First-principles data

LDA gives the (010) surface of FeNiB$_{2}$ [Pmn2$_{1}$] (15.2 Å slab) (remark: doubtful) a mean nearest-neighbour distance of 1.933 Å, an extent of the slab's atomic coordinates along the surface normal of 14.03 Å and a closest atom–atom distance of 1.798 Å.